{"formula": "C2H12Ga2N2", "sg": "P2_1/c, #14", "case": "+2.25% [001]/[010] shear strain", "xc": "HSE06+BSE", "binding energy of the first direct exciton [eV]": 1.303, "energy of the first bright exciton [eV]": 4.918, "BSE refractive index at 589 nm": 1.837}
{"formula": "MgAgAs-type PtTiGe", "xc": "GGA-PBEsol", "cell volume per atom [Å^3/atom]": 17.3}
{"formula": "Sn2In3Ni4Sb", "sg": "P3m1, #156", "case": "in the Pd4In3Sn2Sb lattice", "xc": "DFT-LDA", "D(E) averaged from about 0.2 eV below to about 0.2 eV above E_F [states/eV per atom]": 0.465}
{"formula": "PtS2", "sg": "R-3m, #166", "case": "under 6 GPa", "xc": "evGW0@PBEsol", "calculated smallest direct gap [eV]": 1.731}
{"formula": "ZnCa2O3", "sg": "Immm, #71", "xc": "r2SCAN+D3(BJ)", "electron band mass [m₀]": 0.38}
{"formula": "ordered CuAlSe0.5Te1.5", "sg": "C2, #5", "xc": "SG4", "orientationally averaged effective hole mass (harmonic average) [m₀]": 0.245}
{"formula": "ZnAuAgSiTe4", "sg": "I-4, #82", "xc": "WC", "cell volume per atom [Å^3/atom]": 28.9}
{"formula": "Pd3Hf2Si4", "sg": "P-3m1, #164", "case": "in the Hf2Ni3Si4 lattice", "xc": "WC", "D(E) averaged from about 0.2 eV below to about 0.2 eV above E_F [states/eV per atom]": 0.331}
{"formula": "thortveitite (Sc2Si2O7)", "sg": "C2/m, #12", "xc": "HSE", "calculated band gap [eV]": 6.48}
{"formula": "ordered ReS0.5Se0.5Te", "sg": "R3m, #160", "xc": "HSE06+D3(BJ)", "calculated band gap [eV]": 0.00}
{"formula": "GaAuPdBa", "sg": "R3m, #160", "xc": "HSE", "C13 [GPa]": 32.29, "C33 [GPa]": 77.20, "C44 [GPa]": 13.88, "isotropic Poisson ratio (VRH)": 0.341, "longitudinal wave speed c_L in a polycrystal [km s⁻¹]": 3.107, "aggregate shear-wave velocity V_S [km s⁻¹]": 1.526}
{"formula": "Ag4ScGaB2S8", "sg": "C2", "xc": "HSE", "formation energy [eV atom⁻¹]": -0.63}